Task: estimate the r2SCAN result for GdB (Cmcm).
Answer: formation energy per atom -0.42 eV per atom

Q: What does r2SCAN+rVV10 give for SrIrSn₂ (Cmcm) (no spin)?
A: The formation energy per atom is -0.63 eV per atom.

When Bi2Se3 (R-3m) is measured, the formation enthalpy is -140.2 kJ/mol, or -0.2906 eV/atom.
Task: estimate the r2SCAN+rVV10 result for rhombohedral Bi₂Se₃.
Answer: formation energy per atom -0.43 eV per atom

Task: estimate the r2SCAN+rVV10 result for BiTeS (C2/m).
Answer: formation energy per atom -0.27 eV per atom

Q: What does r2SCAN give for CsIr₂P₂ (I4/mmm)?
A: The formation energy per atom is -0.77 eV per atom.

Task: estimate the HSE06 result for Mg₄HgS₅ (Cmc2₁).
Answer: formation energy per atom -1.31 eV per atom

Task: estimate the r2SCAN result for Sr₃TiO₅ (Pmmn).
Answer: formation energy per atom -3.19 eV per atom

Task: estimate the r2SCAN result for jervisite (NaScSi₂O₆).
Answer: formation energy per atom -3.16 eV per atom